{"compound": "RbMoSeO6", "space_group": "P312", "system": "in the RbMoTeO6 lattice", "method": "HSE", "remark": "doubtful: a missing or small moment may come from starting with too little spin, or none", "electronic DOS in a window of about ±0.2 eV centered on the Fermi energy [states/eV per atom]": 0.134}
{"compound": "MgAl5", "space_group": "P-6m2", "method": "mBEEF", "electronic DOS in a window of about ±0.2 eV centered on the Fermi energy [states/eV per atom]": 0.418}